Compound  Space group  System  Method  Remark  DOS within ~0.2 eV of EF [states/eV per atom]
NiTi  P2₁/m  (001) surface plane, 4.6 Å thick film  WC  -  1.008
NbSb₄V  Cm  -  r2SCAN  -  0.189
Co₂Si₃V  R3m  (112̄0) surface plane, 7.5 Å thick film  LDA  -  0.675
Au₂Ca₄Ge  R3̄m  (101̄1) surface plane, 12.9 Å thick film  optB88-vdW  -  0.414
Al₄Co₃  R3̄m  -  LDA  -  0.698
AuGaSr₄  P4/mmm  (110) surface plane, 5.4 Å thick film  PBEsol  -  0.866
Al₂AuBaGe  I4mm  (100) surface plane, 11.1 Å thick film  HSE06  -  0.326
Au₃Lu  Pmmn  (100) surface plane, 9.8 Å thick film  WC  doubtful  0.366
ScZr4In  Cmmm  (010) surface, 14.1 Å film  PBEsol  -  1.478
Ag₃Cu  P4/nmm  (101) surface plane, 8.4 Å thick film  r2SCAN  -  0.348
molybdenum monoarsenide (MoAs)  P6̄m2  (112̄0) surface plane, 6.6 Å thick film  PBEsol  -  0.823
TiAuAl  I4mm  (110) surface, 8.3 Å film  r2SCAN  -  0.847